Simulation summary

DD-PBE0 on HSE06 geometries predicts that Pd(C) in cubic diamond (C) (charge -1, spin 3/2, about Td symmetry, nucleus: C with 4 C at 1.54 Å, 4.62 Å from the atom with the most spin, mean of 4 alike) has an isotropic ¹³C hyperfine coupling constant of 1.76 MHz, a dipolar ¹³C hyperfine coupling constant T (A∥ = a_iso + 2T) of 0.12 MHz and a spin density integrated over the atom's Voronoi cell of 0.002 electrons.
DD-PBE0 on HSE06 geometries gives Se(C) in 4H-CSi (space group P63mc) (4H polytype, charge +1, spin 1/2, on the hexagonal site of C, about Cs symmetry, nucleus: C with 4 Si at 1.84 to 1.89 Å, 1.84 Å from the atom with the most spin, mean of 2 alike) an isotropic ¹³C hyperfine coupling constant of 19.2 MHz, a dipolar ¹³C hyperfine coupling constant T (A∥ = a_iso + 2T) of 1.74 MHz and a spin density integrated over the atom's Voronoi cell of 0.025 electrons.